Simulation summary

reaction SiH2I2* → SiH2I* + I* on Si-terminated PtSi(011) (axes b < a < c) precovered with 4.4 PF3 per nm², slab cell with a surface area of 1.58 nm² by harmonic transition-state theory on r2SCAN+rVV10//rev-vdW-DF2 (remark: the same calculation in rev-vdW-DF2 missed its lab check on clean surfaces' barriers; the layer has a lower arrangement that the search missed; the surface itself rearranges; the layer rearranges into a higher form than its reference, and a lower one may exist; the search may have missed a lower arrangement of the layer) -> log10(kf/s⁻¹) at 200 °C 5.8, log10(kf/s⁻¹) at 300 °C 7.0, log10(kf/s⁻¹) at 400 °C 7.8
reaction Ru(CH2CHCHCH2)(PhEt)* + O* → Ru(CH2CHCHCH2)* + cyclo[C(CH2CH3)(O)CHCHCHCHCH]* on Ru(0001) precovered with 7.5 O per nm², 1.59 nm² cell, PhEt: ethylbenzene by harmonic transition-state theory on optB88-vdW//rev-vdW-DF2 (remark: the same calculation in rev-vdW-DF2 missed its lab check on clean surfaces' barriers; an adsorbate's ring lies on the surface, and has nearly left its metal; an adsorbed state may be short-lived; the barrier may be far too high, as the path may not begin at the reactant's lowest pose; the barrier may be too low, as DFT didn't follow the whole path; DFT didn't follow the whole path; may be too fast, as any rise to the separated fragments isn't counted) -> log10 of the forward rate constant in s⁻¹ at 200 °C, per site at unit coverages -3.8, log10 of the forward rate constant in s⁻¹ at 300 °C, per site at unit coverages -0.9, log10 of the forward rate constant in s⁻¹ at 400 °C, per site at unit coverages 1.1
reaction Mo((CH3)3CN)2Cl2* → Mo(CH3C(CH2)(CH3)N)((CH3)3CN)Cl2* + H* on Mo(110) precovered with 9.1 CO per nm², slab cell with a surface area of 1.75 nm² by harmonic transition-state theory on RPBE//rev-vdW-DF2 (remark: the surface itself rearranges; the layer rearranges into a higher form than its reference, and a lower one may exist; it may split as it lands; a ligand has nearly left the adsorbed molecule; may be too fast, as any rise to the separated fragments isn't counted; the reactant is unbound in this method, so this means little) -> log10(kf/s⁻¹) at 200 °C 4.2, log10(kf/s⁻¹) at 300 °C 5.8, log10(kf/s⁻¹) at 400 °C 6.9
step SiI2CH3* → CH3* + SiI2* on the (131) surface of C54-TiSi2 (a < b < c) with Si/Ti termination by harmonic transition-state theory on r2SCAN+rVV10//rev-vdW-DF2 (remark: the same calculation in rev-vdW-DF2 missed its lab check on barriers; only an estimate, as no saddle converged) -> log10(kf/s⁻¹) at 200 °C -2.3, log10(kf/s⁻¹) at 300 °C 0.4, log10(kf/s⁻¹) at 400 °C 2.3, log10 of the reverse reaction rate per site in s⁻¹ at unit coverages and 300 °C 6.9
the reaction Ni(Me-amd)* → Ni* + Me-amd* on Ni/Si-terminated NiSi(010) (axes b < a < c), Me-amd: N,N'-dimethylacetamidinate by harmonic transition-state theory on RPBE//rev-vdW-DF2 (remark: the barrier may be too low, as DFT didn't follow the whole path) -> log10(kf/s⁻¹) at 200 °C 9.2, log10(kf/s⁻¹) at 300 °C 9.9, log10(kf/s⁻¹) at 400 °C 10.4, log10 of the reverse reaction rate per site in s⁻¹ at unit coverages and 300 °C 7.1
the reaction CH3CH* → CH3* + CH* on Sc/Si-terminated ScSi(010) (axes c < a < b) by harmonic transition-state theory on rev-vdW-DF2 (remark: this method missed its lab check on barriers) -> log10(kf/s⁻¹) at 200 °C 3.6, log10(kf/s⁻¹) at 300 °C 5.2, log10(kf/s⁻¹) at 400 °C 6.4, log10 of the reverse reaction rate per site in s⁻¹ at unit coverages and 300 °C 0.4
the reaction HCOOH* → HCOO* + H* on Rh(111) precovered with 1.9 (EtCp) per nm², 1.57 nm² cell by harmonic transition-state theory on optB88-vdW//rev-vdW-DF2 (remark: the same calculation in rev-vdW-DF2 missed its lab check on clean surfaces' barriers) -> log10(kf/s⁻¹) at 200 °C 13.0, log10(kf/s⁻¹) at 300 °C 13.0, log10(kf/s⁻¹) at 400 °C 13.1, log10 of the reverse reaction rate per site in s⁻¹ at unit coverages and 300 °C 6.4
the reaction Ru(acac)2(CO)2* → Ru(CH3C(O)CC(CH3)O)(acac)(CO)2* + H* on Al-terminated RuAl(100) precovered with 1.9 acac per nm², 1.61 nm² cell, acac: acetylacetonate by harmonic transition-state theory on RPBE//rev-vdW-DF2 (remark: an adsorbed state may be short-lived; may be too fast, as any rise to the separated fragments isn't counted) -> log10(kf/s⁻¹) at 200 °C 5.8, log10(kf/s⁻¹) at 300 °C 6.9, log10(kf/s⁻¹) at 400 °C 7.8
reaction Ir(MeCp)(cod)* → Ir(MeCp)* + cod* on Ir(211) precovered with 7.7 O per nm², 1.82 nm² cell, cod: 1,5-cyclooctadiene by harmonic transition-state theory on rev-vdW-DF2 (remark: this method missed its lab check on clean surfaces' barriers; an adsorbed state may be short-lived; DFT didn't follow the whole path; may be too fast, as any rise to the separated fragments isn't counted) -> log10(kf/s⁻¹) at 200 °C 0.5, log10(kf/s⁻¹) at 300 °C 2.8, log10(kf/s⁻¹) at 400 °C 4.3
dissociation of adsorbed CH2CCH2 into CH2CCH* and H* on Al-terminated NiAl(100) by harmonic transition-state theory on RPBE//rev-vdW-DF2 -> log10(kf/s⁻¹) at 200 °C 2.6, log10(kf/s⁻¹) at 300 °C 4.4, log10(kf/s⁻¹) at 400 °C 5.7, log10 of the reverse reaction rate per site in s⁻¹ at unit coverages and 300 °C 2.5, log10 of the reaction probability per gas-surface collision at 300 °C 0.0
reaction Mo(N(CH3)2)4* → Mo(CH3NCH2)(N(CH3)2)3* + H* on Si-terminated tetragonal MoSi2(112) precovered with 19.4 Mo per nm², slab cell with a surface area of 1.65 nm² by harmonic transition-state theory on optB88-vdW//rev-vdW-DF2 (remark: the same calculation in rev-vdW-DF2 missed its lab check on clean surfaces' barriers; may be too fast, as any rise to the separated fragments isn't counted) -> log10(kf/s⁻¹) at 200 °C 10.3, log10(kf/s⁻¹) at 300 °C 10.8, log10(kf/s⁻¹) at 400 °C 11.2, log10 of the reaction probability per gas-surface collision at 300 °C 0.0
reaction cyclo[C(CHCH)CHCHCHCH]* → cyclo[C(CHC)CHCHCHCH]* + H* on Al-terminated Ni2Al3(10-11) by harmonic transition-state theory on rev-vdW-DF2 (remark: this method missed its lab check on barriers) -> log10(kf/s⁻¹) at 200 °C 4.6, log10(kf/s⁻¹) at 300 °C 6.2, log10(kf/s⁻¹) at 400 °C 7.3, log10 of the reverse reaction rate per site in s⁻¹ at unit coverages and 300 °C 3.2
reaction CoCl2* + Si* → CoCl* + SiCl* on Co/Si-terminated CoSi2(110) by harmonic transition-state theory on r2SCAN+rVV10//rev-vdW-DF2 (remark: the same calculation in rev-vdW-DF2 missed its lab check on barriers; the saddle is only one stage's, and another may be higher; DFT didn't follow the whole path) -> log10 of the forward rate constant in s⁻¹ at 200 °C, per site at unit coverages 6.4, log10 of the forward rate constant in s⁻¹ at 300 °C, per site at unit coverages 7.5, log10 of the forward rate constant in s⁻¹ at 400 °C, per site at unit coverages 8.3, log10 of the reverse reaction rate per site in s⁻¹ at unit coverages and 300 °C -6.3
elementary step MoO2Cl2* → MoO2Cl* + Cl* on Mo3Si(110) (Si termination) with N(CH3)2 pre-adsorbed at 3.7 per nm², slab cell with a surface area of 1.35 nm² by harmonic transition-state theory on r2SCAN+rVV10//rev-vdW-DF2 (remark: the same calculation in rev-vdW-DF2 missed its lab check on clean surfaces' barriers; the layer rearranges into a higher form than its reference, and a lower one may exist; the search may have missed a lower arrangement of the layer; may be too fast, as any rise to the separated fragments isn't counted) -> log10(kf/s⁻¹) at 200 °C 5.9, log10(kf/s⁻¹) at 300 °C 7.1, log10(kf/s⁻¹) at 400 °C 8.0, common logarithm of the reaction probability per surface collision from the gas phase at 300 °C, layer blocking not included 0.0
reaction Al(hfac)(CH3)2* → Al(CH3)2* + hfac* on Al/Cu-terminated θ-CuAl2(101), hfac: hexafluoroacetylacetonate by harmonic transition-state theory on rev-vdW-DF2 (remark: this method missed its lab check on barriers; no saddle, and the path may rise further) -> log10(kf/s⁻¹) at 200 °C 6.3, log10(kf/s⁻¹) at 300 °C 7.8, log10(kf/s⁻¹) at 400 °C 8.9, log10 of the reaction probability per gas-surface collision at 300 °C 0.0
the reaction Al(dmap)(CH3)2* → Al(CH3)2* + dmap* on Al/Cu-terminated η2-CuAl(001) (axes b < c < a), dmap: 1-dimethylamino-2-propoxide by harmonic transition-state theory on RPBE//rev-vdW-DF2 (remark: the barrier may be too low, as DFT didn't follow the whole path) -> log10(kf/s⁻¹) at 200 °C 3.0, log10(kf/s⁻¹) at 300 °C 4.8, log10(kf/s⁻¹) at 400 °C 6.0, log10 of the reverse reaction rate per site in s⁻¹ at unit coverages and 300 °C 4.7, log10 of the reaction probability per gas-surface collision at 300 °C -13.4
cyclo[CCHCHCHCHCH]* → CHCHCHCHCCH* on Cu(111) by harmonic transition-state theory on RPBE//rev-vdW-DF2 -> log10(kf/s⁻¹) at 200 °C -17.4, log10(kf/s⁻¹) at 300 °C -12.1, log10(kf/s⁻¹) at 400 °C -8.4, decadic logarithm of the backward rate coefficient in s⁻¹ at 300 °C 5.7
loss of one H atom from adsorbed CH3C(CH2)NH2 to the Pt(111) surface, leaving CH3C(CH)NH2* and H* by harmonic transition-state theory on optB88-vdW//rev-vdW-DF2 (remark: the same calculation in rev-vdW-DF2 missed its lab check on barriers) -> log10(kf/s⁻¹) at 200 °C 3.8, log10(kf/s⁻¹) at 300 °C 5.4, log10(kf/s⁻¹) at 400 °C 6.6, log10 of the reverse reaction rate per site in s⁻¹ at unit coverages and 300 °C 6.3, log10 of the reaction probability per gas-surface collision at 300 °C 0.0
the reaction Al(C2H5)(MeCp)* → Al(MeCp)* + C2H5* on Al-terminated D023-ZrAl3(110) by harmonic transition-state theory on r2SCAN+rVV10//rev-vdW-DF2 (remark: the same calculation in rev-vdW-DF2 missed its lab check on barriers) -> log10(kf/s⁻¹) at 200 °C 12.1, log10(kf/s⁻¹) at 300 °C 12.2, log10(kf/s⁻¹) at 400 °C 12.2, log10 of the reverse reaction rate per site in s⁻¹ at unit coverages and 300 °C 10.2